Calculated properties

According to HISS, an O vacancy near the interface of SiO2 on 4H-SiC(1-100) (5.5 Å into the amorphous SiO2 from interface 2, at a site bonded to 2 Si) (remark: one site in one model; a metastable level in HSE06; the same calculation in HSE06 missed its lab check) has an E$_t$ − E$_v$ (+2/+1), 4H-SiC of 1.44 eV and an E$_t$ − E$_v$ (+1/0), 4H-SiC of 0.22 eV.
According to DFT-r2SCAN, a missing O atom near the interface of Al$_2$O$_3$ with 4H-SiC(0001) (depth 4.8 Å in a-Al$_2$O$_3$ from interface 1 with the Si face (0001) of 4H-SiC, site with 4 Al neighbours) (remark: one site in one model; a lower structure may be missing; the same calculation in HSE06 missed its lab check) has an E$_t$ − E$_v$ (+2/0), 4H-SiC of 1.23 eV.